First-principles data

## monoclinic hafnium(IV) oxide (No. 14), substitutional Sr on the Hf site complexed with substitutional S on the O site (SrHf–SO), charge +4, at a 3-fold site of O, C1 symmetry, local vibrational mode: the highest of 3, mainly a stretch of O-S
PBEsol at r2SCAN's lattice results
remark: its lab check passed, but had no case like this
harmonic frequency ω: 909 cm-1